Computed values

Within ωB97M-V//ωB97X-D3(BJ), the gas-phase dissociative ionization e⁻ + V(NH2)2 → V(NH2) + NH2⁺ + 2 e⁻ (remark: not checked against measurements) is found to have a thermochemical onset at 0 K of 14.84 eV.

Within PBE0-D3(BJ)//ωB97X-D3(BJ), the gas-phase dissociative electron attachment e⁻ + Ta(OMe)3 → Ta(OMe)2 + OCH3⁻ (remark: not checked against measurements; a ground state's spin is unsure) is found to have a thermochemical onset at 0 K of 3.33 eV.

the gas-phase dissociative electron attachment e⁻ + iBu → C3H6 + CH3⁻ (parent molecule: isobutyl radical) was studied in PBE0-D3(BJ)//ωB97X-D3(BJ) (remark: not checked against measurements), where its thermochemical onset at 0 K equals 1.13 eV.

Within r2SCAN-D4//ωB97X-D3(BJ), dissociative ionization of gaseous TiF(OH)3 to TiF(OH)2⁺ + OH + 2e⁻ by electron impact (remark: not checked against measurements) is found to have a thermochemical onset at 0 K of 12.39 eV.

the gas-phase dissociative ionization e⁻ + SiMe(NH2)3 → Si(NH2)3 + CH3⁺ + 2 e⁻ was studied in r2SCAN-D4//ωB97X-D3(BJ) (remark: not checked against measurements), where its thermochemical onset at 0 K equals 13.82 eV.

the reaction NiOF(g) + e⁻ → NiO⁻(g) + F(g) was studied in ωB97M-V//ωB97X-D3(BJ) (remark: not checked against measurements; a ground state's spin is unsure), where its thermochemical onset at 0 K equals 3.13 eV.

Within B2GP-PLYP-D3(BJ)//ωB97X-D3(BJ), the dissociative (e,2e) reaction of gas-phase AgCl leading to Cl⁺ and atomic Ag (remark: not checked against measurements) is found to have a thermochemical onset at 0 K of 15.97 eV.

the gas-phase dissociative electron attachment e⁻ + SiF → Si⁻ + F was studied in ωB97M-V//ωB97X-D3(BJ) (remark: not checked against measurements), where its thermochemical onset at 0 K equals 4.85 eV.